La6AgGa (I4/mmm), (100) surface, 8.0 Å film; r2SCAN; density of electronic states g(E) within roughly 0.2 eV on either side of the Fermi level: 1.101 states/eV per atom
Zr₂AlC (11-20) surface (R-3m), 9.9 Å film; LDA; density of electronic states g(E) within roughly 0.2 eV on either side of the Fermi level: 0.705 states/eV per atom
YCoSb₂ (100) surface (P4/nmm), 8.5 Å film; optB88-vdW; density of electronic states g(E) within roughly 0.2 eV on either side of the Fermi level: 0.647 states/eV per atom; spin polarization around the Fermi energy: -8.43 %; highest spin magnetic moment among all atomic sites: 0.671 Bohr magnetons
Mo₂Ni (101) surface (I4/mcm), 9.2 Å film; PBEsol; density of electronic states g(E) within roughly 0.2 eV on either side of the Fermi level: 1.217 states/eV per atom
ordered MoSe₀.₅Te₁.₅ (Pm), nanosheet, 1 layer; LDA; density of electronic states g(E) within roughly 0.2 eV on either side of the Fermi level: 0.254 states/eV per atom
Y₂Fe₃Al (10-10) surface (P6₃/mmc), 4.5 Å film; r2SCAN; density of electronic states g(E) within roughly 0.2 eV on either side of the Fermi level: 0.910 states/eV per atom; spin polarization around the Fermi energy: -39.59 %; highest spin magnetic moment among all atomic sites: 2.745 Bohr magnetons
Ti₂MoGe₆ (C222); rMS-RPBEl; density of electronic states g(E) within roughly 0.2 eV on either side of the Fermi level: 0.324 states/eV per atom
V₂RhPd₂ (110) surface (I4/mmm), 5.7 Å film; HSE06; density of electronic states g(E) within roughly 0.2 eV on either side of the Fermi level: 0.838 states/eV per atom
TiNbMnRu, thin (110)-oriented layer, about 9 Å thick, with Re for the outermost Mn; r2SCAN; density of electronic states g(E) within roughly 0.2 eV on either side of the Fermi level: 0.677 states/eV per atom
Au₃Ag₂In₄ (11-20) surface (P3m1), 9.0 Å film; WC (remark: doubtful); density of electronic states g(E) within roughly 0.2 eV on either side of the Fermi level: 0.432 states/eV per atom
TiRuSi (Pnma), (010) surface, 3.9 Å film; r²SCAN+D3(BJ)+SOC; density of electronic states g(E) within roughly 0.2 eV on either side of the Fermi level: 0.644 states/eV per atom
SrPtGe (001) surface (P2₁3), 9.9 Å film; HISS; density of electronic states g(E) within roughly 0.2 eV on either side of the Fermi level: 0.313 states/eV per atom
Mo₂RuCu (P4mm); SOGGA; density of electronic states g(E) within roughly 0.2 eV on either side of the Fermi level: 1.034 states/eV per atom; mean carrier speed at the Fermi energy: 2.508 10⁵ m/s
Ir₄Al (I4/m); r2SCAN; density of electronic states g(E) within roughly 0.2 eV on either side of the Fermi level: 0.712 states/eV per atom
IrAl₃ (100) surface (P4₂/mnm), 9.8 Å film; HSE06; density of electronic states g(E) within roughly 0.2 eV on either side of the Fermi level: 0.331 states/eV per atom
SrRh₂Zn (R-3m); HSE06; density of electronic states g(E) within roughly 0.2 eV on either side of the Fermi level: 0.400 states/eV per atom; mean carrier speed at the Fermi energy: 4.670 10⁵ m/s